Calculated properties

β-Si3N4 (P63/m), interstitial N, charge +2, spin 1/2, about Cs symmetry, nucleus: N with 1 N at 1.17 Å and 1 Si at 1.74 Å, part of the defect and with the most spin by r2SCAN on HSE06 geometries → ¹⁴N NQCC 4.14 MHz, atomic spin population (Voronoi partitioning) 0.567 electrons
sinoite (disilicon dinitride oxide), B-on-Si substitution (B_{Si}), charge 0, spin 1/2, about C1 symmetry, nucleus: N with 1 B at 1.56 Å and 2 Si at 1.72 Å, 2.6 Å from the atom with the most spin by r2SCAN on HSE06 geometries → ¹⁴N NQCC -1.73 MHz, atomic spin population (Voronoi partitioning) 0.073 electrons